Calculated properties

elementary step Ir(CH2CHCH2)(CO)3* → Ir(CH2CHCH2)(CO)2* + CO* on Ir(111) at an O precoverage of 7.4 nm⁻², 1.61 nm² surface supercell; harmonic transition-state theory on RPBE//rev-vdW-DF2 (remark: a ligand is bound by another atom than usual; an adsorbed state may be short-lived; may be too fast, as any rise to the separated fragments isn't counted); decadic logarithm of the forward rate coefficient in s⁻¹ at 200 °C 12.7; decadic logarithm of the forward rate coefficient in s⁻¹ at 300 °C 12.8; decadic logarithm of the forward rate coefficient in s⁻¹ at 400 °C 12.8
the reaction CH3CH* → CH3* + CH* on Al-terminated Ni2Al3(10-11); harmonic transition-state theory on r2SCAN+rVV10//rev-vdW-DF2 (remark: the same calculation in rev-vdW-DF2 missed its lab check on barriers); decadic logarithm of the forward rate coefficient in s⁻¹ at 200 °C -1.2; decadic logarithm of the forward rate coefficient in s⁻¹ at 300 °C 1.5; decadic logarithm of the forward rate coefficient in s⁻¹ at 400 °C 3.3; common logarithm of the rate constant of the back reaction in s⁻¹ per site, at 300 °C and unit coverages -11.2
HCl* dissociation to Cl* + H* on Cl-precovered (8.9 nm⁻²) Si-terminated Mo3Si(110), 1.35 nm² surface supercell; harmonic transition-state theory on rev-vdW-DF2 (remark: this method missed its lab check on clean surfaces' barriers; the layer rearranges into a higher form than its reference, and a lower one may exist); decadic logarithm of the forward rate coefficient in s⁻¹ at 200 °C -1.0; decadic logarithm of the forward rate coefficient in s⁻¹ at 300 °C 1.1; decadic logarithm of the forward rate coefficient in s⁻¹ at 400 °C 2.6; common logarithm of the rate constant of the back reaction in s⁻¹ per site, at 300 °C and unit coverages 3.9; log10(reaction probability per collision from the gas) at 300 °C, site blocking by the layer ignored -11.3
cyclo[CCH(O)CH2CH2CCHCH2CH2]* + O* → cyclo[CCH(O)CH2CH2CCHCHCH2]* + OH* on Rh(100); harmonic transition-state theory on RPBE//rev-vdW-DF2 (remark: a lower path, on which other bonds change too, may exist); common logarithm of the rate constant of the forward reaction in s⁻¹ per site, at 200 °C and unit coverages -0.9; common logarithm of the rate constant of the forward reaction in s⁻¹ per site, at 300 °C and unit coverages 1.6; common logarithm of the rate constant of the forward reaction in s⁻¹ per site, at 400 °C and unit coverages 3.3; common logarithm of the rate constant of the back reaction in s⁻¹ per site, at 300 °C and unit coverages -3.6
splitting of surface-bound ScCl3 into surface-bound ScCl2 and Cl on the Al/Sc-terminated (111) face of Al3Sc already carrying 5.2 C2H5 adsorbates per square nanometer, 1.16 nm² surface supercell; harmonic transition-state theory on optB88-vdW//rev-vdW-DF2 (remark: the same calculation in rev-vdW-DF2 missed its lab check on clean surfaces' barriers; the saddle has no imaginary mode on a rigid slab; the layer rearranges into a higher form than its reference, and a lower one may exist; getting through the layer probably has a higher barrier; may be too fast, as any rise to the separated fragments isn't counted); decadic logarithm of the forward rate coefficient in s⁻¹ at 200 °C 4.3; decadic logarithm of the forward rate coefficient in s⁻¹ at 300 °C 5.6; decadic logarithm of the forward rate coefficient in s⁻¹ at 400 °C 6.5; log10(reaction probability per collision from the gas) at 300 °C, site blocking by the layer ignored -0.2
reaction Ni(CH2CHCH2)(Cp)* → Ni(Cp)* + CH2CHCH2* on Ni/Si-terminated NiSi(010) (axes b < a < c); harmonic transition-state theory on r2SCAN+rVV10//rev-vdW-DF2 (remark: the same calculation in rev-vdW-DF2 missed its lab check on barriers); decadic logarithm of the forward rate coefficient in s⁻¹ at 200 °C 12.2; decadic logarithm of the forward rate coefficient in s⁻¹ at 300 °C 12.3; decadic logarithm of the forward rate coefficient in s⁻¹ at 400 °C 12.3; common logarithm of the rate constant of the back reaction in s⁻¹ per site, at 300 °C and unit coverages -2.6; log10 of the reactive sticking coefficient at 300 °C 0.0
reaction Al(CH3CH(CH2)CH3)3* → Al(CH3CH(CH2)CH3)2* + CH3CH(CH2)CH3* on Al-terminated θ-CuAl2(001) precovered with 7.1 Cl per nm², 1.83 nm² surface supercell; harmonic transition-state theory on optB88-vdW//rev-vdW-DF2 (remark: the same calculation in rev-vdW-DF2 missed its lab check on clean surfaces' barriers; the surface itself rearranges; it may split as it lands; the layer rearranges into a higher form than its reference, and a lower one may exist; may be too fast, as any rise to the separated fragments isn't counted); decadic logarithm of the forward rate coefficient in s⁻¹ at 200 °C -1.0; decadic logarithm of the forward rate coefficient in s⁻¹ at 300 °C 1.1; decadic logarithm of the forward rate coefficient in s⁻¹ at 400 °C 2.6
splitting of surface-bound AlCl3 into surface-bound AlCl2 and Cl on the Al/Ni-terminated (110) face of NiAl already carrying 3.2 PF3 adsorbates per square nanometer, 0.94 nm² surface supercell; harmonic transition-state theory on RPBE//rev-vdW-DF2 (remark: may be too fast, as any rise to the separated fragments isn't counted; the reactant is unbound in this method, so this means little); decadic logarithm of the forward rate coefficient in s⁻¹ at 200 °C 10.7; decadic logarithm of the forward rate coefficient in s⁻¹ at 300 °C 11.1; decadic logarithm of the forward rate coefficient in s⁻¹ at 400 °C 11.4